Computed values

crystal & system & functional & remark & result \\
\hline
CuAu-type In$_{0.5}$Ga$_{0.5}$As & tin substituting for indium adjacent to hydrogen in an interstitial position, In and Ga in alternate (001) planes (the real alloy is mostly random), charge 0, atom: Sn with 1 H at 1.83 Å and 4 As at 2.61 to 2.88 Å, part of the defect & r2SCAN meta-GGA & - & Bader charge of Sn (ground state) 0.97 e \\
hydroxylated monoclinic HfO$_2$($\bar{1}$11) surface (2.3 terminal OH/nm², 2.3 bridging OH/nm²) & Sn atom (bonded to 4 Cl, and to O of the surface) of intact adsorbed SnCl4, coverage 0.76 × 10¹⁴ cm⁻² & r2SCAN on r2SCAN+rVV10 geometries & a bond of the surface opens & Bader charge of Sn (ground state) 2.15 e; Bader charge of Sn (with the core hole, counting its charge) 2.32 e; adsorbate's gain of Bader electrons with the core hole (which overstates the charge transfer) 0.27 \\